Crystal  Space group  Method  Result
potassium vanadium selenide (KV5Se8)  Cm  r²SCAN  effective density of states at the valence band edge at 300 K 3.9e+20 cm^-3; energy separation to the next valence band of the same spin 0.06 eV; splitting between the highest spin-up and highest spin-down valence states 0.42 eV
Y-In-Al compound YInAl2  P4/mmm  r²SCAN  DOS(E_F) 0.34 per eV per atom